Nb-W compound Nb11W [Cmmm, No. 65] | DFT-r2SCAN | bulk modulus: 184 GPa
Ta-V compound Ta7V [Pmmm, No. 47] | MACE-MPA-0 (machine-learned potential) | lowest optical phonon at the zone centre (negative if imaginary): 57.09 cm⁻¹
Al5N2P2Bi [I-4m2, No. 119] | DFT-HSE06 (remark: doubtful) | density of states within about 0.2 eV of the Fermi level: 0.193 states/eV per atom
Pb3NiO4 [R-3c] | DFT-PBEsol (remark: doubtful) | hole mass (harmonic mean over directions): 1.209 m_e
PbH4 [I-43m] | SCAN+rVV10 | calculated smallest direct gap: 4.929 eV
TeSe3O [P1, No. 1], [010] axis strained uniaxially by +3% | PET-OMAD-S (machine-learned potential) | energy relative to the unstrained cell: 1.606 meV/atom | uniaxial stress, positive in tension: 0.698 GPa
niobium ruthenium palladium silicide (Nb2RuPd3Si4) [P-4m2, No. 115], P = 15 GPa | MS-PBEl | reflectance at 589 nm: 54.74 % | refractive index at 589 nm: 3.927 | extinction coefficient at 589 nm: 3.230 | refractive index at 193 nm: 1.933 | extinction coefficient at 193 nm: 2.084
Fe-Co-Ni compound Fe5Co2Ni [R3m, No. 160], +3.6% biaxial strain parallel to (0001), zero out-of-plane strain | PET-OMat-S (machine-learned potential) | energy relative to the unstrained cell: 36.57 meV/atom | mean in-plane stress, positive in tension: 13.29 GPa
KAlHfTiO6 [F-43m, No. 216] | DFT (LDA) | formation energy: -2.64 eV/atom
BaAu2SnTe3Se [P1, No. 1] | DFT-PBEsol | formation energy: -0.54 eV/atom
K-Au-Sn compound K3AuSn4 [Pmmn, No. 59], P = 1 GPa | DFT-PBEsol | mean electron effective mass: 0.22 m_e
Mn3Ga5 [Pmmm] | DFT-PBEsol | volume: 13.7 Å³/atom
Fe-Co-Pt-Ni compound FeCo2Pt4Ni [P2/m, No. 10], biaxially strained by -0.5% in the (100) plane | DFT-r2SCAN | density of states within about 0.2 eV of the Fermi level: 0.761 states/eV per atom | spin polarisation near the Fermi level: -61.15 % | largest spin moment on one atom: 3.238 μB
Nb-Co-Cu compound NbCo6Cu5 [Cmmm, No. 65], at the lattice parameters of NbCo6Al5 | HISS | calculated band gap: 0.00 eV
YVO4 [I41/amd], -2% biaxial strain in the (100) plane | SCAN | mean electron effective mass: 1.13 m_e
La2YBiO4Te2 [Amm2, No. 38] | DFT-r2SCAN | hole mass (harmonic mean over directions): 0.594 m_e | shear modulus (Hill average): 31.02 GPa | Young's modulus (Hill average): 81.85 GPa | Poisson's ratio (Hill average): 0.320 | longitudinal speed of sound in a polycrystal: 4.071 km/s